Simulation summary

r²SCAN+rVV10 predicts that Ti₂O(0001) (P-3m1)/CdSe(111)A (F-43m) (remark: this method failed a lab check: work of separation) has a work of separation of 2.44 J/m². r²SCAN+rVV10 predicts that HfS₂(0001) (P-3m1)/In₂Si₂O₇(010) (C2/m) has a work of separation of 0.48 J/m², a shortest distance across of 2.60 Å and an interface dipole of -0.75 eV. r²SCAN+rVV10 with HSE06 band edges predicts that a HfO₂(101) (P4₂/nmc)/B₆As(01-12) (R-3m) heterostructure has a valence offset (film less substrate) of -2.70 eV and a conduction offset (film less substrate) of 0.21 eV. r²SCAN+rVV10 with HSE06 band edges gives TaNi₂(112) (I4/mmm) deposited on BaS(100) (Fm-3m) (remark: this method failed a lab check: a barrier's change between two metals on one substrate) an electron barrier of 0.43 eV and a hole barrier of 2.64 eV. r²SCAN+rVV10 predicts that LuNbO₄(010) (C2/c)/HfO₂(100) (Pca2₁) has a work of separation of 3.06 J/m², a shortest distance across of 2.19 Å and an interface dipole of -0.45 eV. HSE06+SOC predicts that the interface of AlAsP (P content 93.75%) with Al₀.₅₆₂₅Ga₀.₄₃₇₅P₀.₈₇₅Sb₀.₁₂₅, strained to AlAs₀.₀₆₂₅P₀.₉₃₇₅ (001) has an electron barrier from the first layer into the second of 0.202 eV, a hole barrier from the first layer into the second of -0.728 eV, a theoretical first layer's gap of 2.207 eV and a theoretical second layer's gap of 1.681 eV. r²SCAN+rVV10 predicts that Fm-3m NbN(100) on I-42m Zr3GeO8(001) (remark: this method failed a lab check: work of separation) has a work of separation of 1.78 J/m². r²SCAN with HSE06 band edges gives N-terminated diamond(110) covered by Sb (remark: this method failed its lab check) an electron barrier of 1.76 eV and a hole barrier of 3.54 eV. r²SCAN+rVV10 with HSE06 band edges predicts that monolayer WSSe (Se side down) in contact with ZrSiTe (remark: this method failed a lab check: a barrier's change between two contacts, against spectra) has an electron barrier of 1.605 eV and a hole barrier of 0.325 eV. r²SCAN+rVV10 predicts that MgCN₂(01-12) (R-3m)/RbHoSe₂(10-11) (R-3m) has a work of separation of 0.30 J/m², a shortest distance across of 2.98 Å and an interface dipole of 1.16 eV. r²SCAN with HSE06 band edges predicts that a-ZrO₂ with a largely disordered Cd₃Lu metal gate, with 4.5 O/nm² at the interface (remark: a learned potential made the glass; doubtful) has a hole barrier of 3.863 eV. r2SCAN meta-GGA gives AlGaN₂(0001) covered by CoSn₂ an interface energy of 1.29 J/m². r2SCAN meta-GGA gives F as an interstitial at the interface of NiSi2(111) on Si(111), type B (1.95×10¹⁴ per cm²) (remark: another sort of site lies lower; an idealized interface; this method failed its lab check) a segregation energy (from the interior of Si) of -0.76 eV, a segregation energy (from the interior of NiSi2) of -2.14 eV, a partition energy (inside NiSi2 less inside Si) of 1.38 eV and a shift of the electron barrier (doped less clean) of -0.53 eV. r²SCAN+rVV10 gives monolayer α-In₂Se₃ (octahedral In down) in contact with TaN(110) (remark: the sheet didn't stay whole) a unrelaxed work of separation of 4.137 J/m², a spacing of 2.336 Å, a work function of the contact of 4.319 eV and a change of vacuum level on adding the sheet of -0.136 eV. dielectric-dependent PBE0 predicts that an a-La₀.₇Ca₀.₃O₁.₃₅/4H-SiC stack (remark: a learned potential made the glass) has a theoretical insulator gap of 4.938 eV. a dielectric-dependent hybrid+SOC predicts that the interface of Ba₀.₅Pb₀.₅HfO₃ with CaZrO₃, strained to Sr₀.₅Ca₀.₅ZrO₃ (001) (remark: this method failed a lab check: barrier for electrons) has an electron barrier from the first layer into the second of 1.230 eV.